DFT results

According to ωB97M-V//ωB97X-D3(BJ), the electron-attachment-induced cleavage of vapor-phase HfCl$_2$(OH)$_2$ into neutral HfCl(OH)$_2$ and the atomic chlorine anion (remark: not checked against measurements) has a thermochemical threshold at 0 K of 1.76 eV.
According to ωB97M-V//ωB97X-D3(BJ), the gas-phase dissociative electron attachment e⁻ + In(OiPr) → In + OiPr⁻ (remark: not checked against measurements) has a thermochemical threshold at 0 K of 1.72 eV.
At the r²SCAN-D4//ωB97X-D3(BJ) level, the gas-phase ion-pair formation e⁻ + LaCl2(NMe2) → LaCl2⁺ + NMe2⁻ + e⁻ (remark: not checked against measurements) shows a thermochemical threshold at 0 K of 9.01 eV.
According to CCSD(T)//ωB97X-D3(BJ), the gas-phase dissociative ionization e⁻ + GaBr3(C2H4) → GaBr3⁺ + C2H4 + 2 e⁻ (remark: not checked against measurements) has a thermochemical threshold at 0 K of 10.84 eV.
According to r²SCAN-D4//ωB97X-D3(BJ), the gas-phase ion-pair formation e⁻ + SiPh(OMe) → SiPh⁺ + OCH3⁻ + e⁻ (remark: not checked against measurements) has a thermochemical threshold at 0 K of 9.68 eV.
According to r²SCAN-D4//ωB97X-D3(BJ), the gas-phase negative-ion formation process PbO + e⁻ → O + Pb⁻ (remark: not checked against measurements) has a thermochemical threshold at 0 K of 3.44 eV.
According to ωB97M-V//ωB97X-D3(BJ), IrOF⁺ formation from gas-phase IrOF$_2$ (e⁻ + IrOF$_2$ → IrOF⁺ + F + 2e⁻) (remark: not checked against measurements) has a thermochemical threshold at 0 K of 13.84 eV.
At the r²SCAN-D4//ωB97X-D3(BJ) level, the gas-phase dissociative ionization e⁻ + InH(OiPr) → InH + OiPr⁺ (rearranged) + 2 e⁻ (remark: not checked against measurements) shows a thermochemical threshold at 0 K of 7.67 eV.
According to PBE0-D3(BJ)//ωB97X-D3(BJ), the gas-phase dissociative electron attachment e⁻ + GaCl(AsH3) → Ga(AsH3) + Cl⁻ (remark: not checked against measurements) has a thermochemical threshold at 0 K of 1.11 eV.
According to PBE0-D3(BJ)//ωB97X-D3(BJ), the gas-phase dissociative electron attachment e⁻ + Cu(acac) → Cu⁻ + acac (acac: acetylacetonato) (remark: not checked against measurements) has a thermochemical threshold at 0 K of 2.14 eV.
According to B2GP-PLYP-D3(BJ)//ωB97X-D3(BJ), the gas-phase dissociative electron attachment e⁻ + AuCl(CNMe) → Au(CNMe)⁻ (as loosely held pieces) + Cl (CNMe: methyl isocyanide) (remark: not checked against measurements) has a thermochemical threshold at 0 K of 3.07 eV.
According to B2GP-PLYP-D3(BJ)//ωB97X-D3(BJ), the gas-phase dissociative ionization e⁻ + SiH3(OSiMe3) → SiH2(OSiMe3) + H⁺ + 2 e⁻ (remark: not checked against measurements) has a thermochemical threshold at 0 K of 17.43 eV.
At the PBE0-D3(BJ)//ωB97X-D3(BJ) level, the gas-phase dissociative ionization e⁻ + MeCpH → C5H5 (SMILES [C]1=CC=CC1) + CH3⁺ + 2 e⁻ (parent molecule: 1-methylcyclopentadiene) shows a thermochemical threshold at 0 K of 14.53 eV.
At the ωB97M-V//ωB97X-D3(BJ) level, the gas-phase ion-pair formation e⁻ + GaMe(OSiMe3) → Ga(OSiMe3)⁺ + CH3⁻ + e⁻ (remark: not checked against measurements) shows a thermochemical threshold at 0 K of 9.51 eV.
At the B2GP-PLYP-D3(BJ)//ωB97X-D3(BJ) level, the dissociative (e,2e) reaction of gas-phase SiH$_2$ClBr leading to neutral SiHClBr and the H⁺ ion (remark: not checked against measurements) shows a thermochemical threshold at 0 K of 17.32 eV.
At the PBE0-D3(BJ)//ωB97X-D3(BJ) level, the gas-phase dissociative electron attachment e⁻ + ZrF4(CO) → ZrF3(CO) + F⁻ (remark: not checked against measurements) shows a thermochemical threshold at 0 K of 2.90 eV.